First-principles data

Compound & Symmetry & System & Theory & Remark & Result \\
\hline
Zr4PtCu & - & (100) film, about 10 Å thick, with Hf for the outermost Zr & r2SCAN meta-GGA & - & density of states N(E) averaged over approximately E$_{F}$ ± 0.2 eV 1.010 states/eV per atom \\
TiNiSi2 & P4/nmm & (101) surface, 9.8 Å film & HSE06 hybrid DFT & - & density of states N(E) averaged over approximately E$_{F}$ ± 0.2 eV 0.422 states/eV per atom \\
CoIn$_{2}$ & - & (101) film, approximately 8 Å thick & vdW-DF2 & - & density of states N(E) averaged over approximately E$_{F}$ ± 0.2 eV 0.869 states/eV per atom \\
In$_{2}$Se & Cmcm, No. 63 & (001) slab, 15.0 Å thick film & r2SCAN meta-GGA & - & density of states N(E) averaged over approximately E$_{F}$ ± 0.2 eV 0.168 states/eV per atom \\
Ca$_{2}$GaPd$_{6}$ & C2/m, No. 12 & (001) slab, 11.7 Å thick film & HSE06 hybrid DFT & - & density of states N(E) averaged over approximately E$_{F}$ ± 0.2 eV 0.231 states/eV per atom \\
Mn2Ag2AlS6 & C2/m & (010) surface, 10.1 Å film & DFT-LDA & - & density of states N(E) averaged over approximately E$_{F}$ ± 0.2 eV 0.419 states/eV per atom; spin polarisation near the Fermi level -17.65 %; largest local magnetic moment (spin contribution) 3.545 μ_B \\
In$_{4}$IrRh$_{2}$ & R$\bar{3}$m, No. 166 & (10$\bar{1}$1) slab, 7.7 Å thick film & HSE06 hybrid DFT & - & density of states N(E) averaged over approximately E$_{F}$ ± 0.2 eV 0.447 states/eV per atom \\
AgSc$_{4}$Zr & P4/mmm, No. 123 & - & DFT (PBEsol) & - & density of states N(E) averaged over approximately E$_{F}$ ± 0.2 eV 1.495 states/eV per atom; isotropic shear modulus μ (Hill approximation) 33.47 GPa; modulus of elasticity (Hill average) 86.42 GPa; single-crystal elastic constant C11 115.4 GPa; single-crystal elastic constant C12 29.19 GPa; single-crystal elastic constant C13 58.16 GPa \\
NbNi & P4/mmm, No. 123 & (110) slab, 9.6 Å thick film & v2-sregTM & - & density of states N(E) averaged over approximately E$_{F}$ ± 0.2 eV 1.063 states/eV per atom \\
Fe$_{3}$RuTa$_{2}$ & P6$_{3}$/mmc, No. 194 & (10$\bar{1}$0) slab, 8.2 Å thick film & DFT (PBEsol) & - & density of states N(E) averaged over approximately E$_{F}$ ± 0.2 eV 1.285 states/eV per atom; spin polarisation near the Fermi level -23.74 %; largest local magnetic moment (spin contribution) 2.192 μ_B \\
Hf$_{2}$TaTe$_{6}$ & C2/m, No. 12 & sheet, 1-layer-thick film & rev-vdW-DF2 & - & density of states N(E) averaged over approximately E$_{F}$ ± 0.2 eV 0.468 states/eV per atom \\
Co$_{2}$ScTi & P4/mmm, No. 123 & - & rMS-RPBEl & - & density of states N(E) averaged over approximately E$_{F}$ ± 0.2 eV 0.389 states/eV per atom; mean Fermi speed 5.126 10⁵ m/s; spin polarisation near the Fermi level 57.38 %; largest local magnetic moment (spin contribution) 1.113 μ_B \\
BaGa$_{2}$MgZn & I$\bar{4}$m2, No. 119 & (100) slab, 4.5 Å thick film & v2-sregTM & - & density of states N(E) averaged over approximately E$_{F}$ ± 0.2 eV 0.505 states/eV per atom \\
MoSi2 & - & (101) film, about 12 Å thick & PBEsol+SOC & - & density of states N(E) averaged over approximately E$_{F}$ ± 0.2 eV 0.441 states/eV per atom \\
Y3Ge2 & P4/mbm & (101) surface, 5.5 Å film & DFT (PBEsol) & - & density of states N(E) averaged over approximately E$_{F}$ ± 0.2 eV 1.188 states/eV per atom \\
MoW$_{8}$ & I4/mmm, No. 139 & (110) slab, 20.0 Å thick film & r2SCAN+SOC & - & density of states N(E) averaged over approximately E$_{F}$ ± 0.2 eV 0.502 states/eV per atom \\
Cu$_{2}$Y$_{3}$Zn$_{4}$ & C2/m, No. 12 & - & DFT (PBEsol) & - & density of states N(E) averaged over approximately E$_{F}$ ± 0.2 eV 0.798 states/eV per atom \\
GePt$_{2}$Sr & P6$_{3}$/mmc, No. 194 & - & HSE06 hybrid DFT & - & density of states N(E) averaged over approximately E$_{F}$ ± 0.2 eV 0.398 states/eV per atom \\
AgGaPd$_{2}$ & P4/mmm, No. 123 & (110) slab, 8.2 Å thick film & DFT-LDA & doubtful & density of states N(E) averaged over approximately E$_{F}$ ± 0.2 eV 0.322 states/eV per atom \\
Mg$_{2}$Rh & Cmcm, No. 63 & (010) slab, 13.6 Å thick film & vdW-DF3-opt1 & - & density of states N(E) averaged over approximately E$_{F}$ ± 0.2 eV 0.310 states/eV per atom \\
NSc$_{2}$Zn & Cmcm, No. 63 & - & HSE06 hybrid DFT & - & density of states N(E) averaged over approximately E$_{F}$ ± 0.2 eV 0.341 states/eV per atom \\
Ge$_{2}$IrPt & P2$_{1}$/m, No. 11 & (010) slab, 5.5 Å thick film & WC & doubtful & density of states N(E) averaged over approximately E$_{F}$ ± 0.2 eV 0.503 states/eV per atom \\
NbTa$_{3}$V & C2/m, No. 12 & (100) slab, 13.2 Å thick film & HSE12s & - & density of states N(E) averaged over approximately E$_{F}$ ± 0.2 eV 1.153 states/eV per atom \\
CoCrP & Pnma, No. 62 & (001) slab, 13.1 Å thick film & TM & - & density of states N(E) averaged over approximately E$_{F}$ ± 0.2 eV 0.718 states/eV per atom; spin polarisation near the Fermi level 43.89 %; largest local magnetic moment (spin contribution) 2.918 μ_B \\
HfSe$_{2}$TaTe$_{2}$ & Cm, No. 8 & - & optB86b-vdW & - & density of states N(E) averaged over approximately E$_{F}$ ± 0.2 eV 0.475 states/eV per atom \\
BaO$_{5}$RhSr$_{2}$ & Immm, No. 71 & (010) slab, 11.9 Å thick film & optPBE-vdW & doubtful: the run may have ended in a false, metastable or unconverged electronic or spin state & density of states N(E) averaged over approximately E$_{F}$ ± 0.2 eV 0.546 states/eV per atom; largest local magnetic moment (spin contribution) 0.000 μ_B \\
BaGePRh$_{2}$ & - & (100) film, approximately 8 Å thick & DFT (PBEsol) & - & density of states N(E) averaged over approximately E$_{F}$ ± 0.2 eV 0.520 states/eV per atom \\
MoTa$_{6}$ & R$\bar{3}$, No. 148 & (10$\bar{1}$0) slab, 10.5 Å thick film & mBEEF & - & density of states N(E) averaged over approximately E$_{F}$ ± 0.2 eV 1.155 states/eV per atom \\
NPtZr$_{3}$ & Cmcm, No. 63 & - & DFT (PBEsol) & - & density of states N(E) averaged over approximately E$_{F}$ ± 0.2 eV 0.518 states/eV per atom; isotropic shear modulus μ (Hill approximation) 85.25 GPa; modulus of elasticity (Hill average) 221.4 GPa; Hill-averaged Poisson ratio 0.298; longitudinal wave velocity of the polycrystalline aggregate 5.554 km/s; shear sound speed (polycrystalline) 2.977 km/s \\
Ag$_{3}$Pt & C2/m, No. 12 & (010) slab, 7.1 Å thick film & DFT (PBEsol) & - & density of states N(E) averaged over approximately E$_{F}$ ± 0.2 eV 0.304 states/eV per atom \\
MnRu2As & Fm-3m & - & PBEsol+SOC & - & density of states N(E) averaged over approximately E$_{F}$ ± 0.2 eV 0.613 states/eV per atom; largest local magnetic moment (spin contribution) 3.274 μ_B; maximum absolute site-resolved orbital moment m$_{orb}$ 0.035 μ_B \\
CrN$_{3}$Zr$_{2}$ & Immm, No. 71 & - & HSE06 hybrid DFT & - & density of states N(E) averaged over approximately E$_{F}$ ± 0.2 eV 0.210 states/eV per atom; spin polarisation near the Fermi level -0.19 %; largest local magnetic moment (spin contribution) 2.856 μ_B \\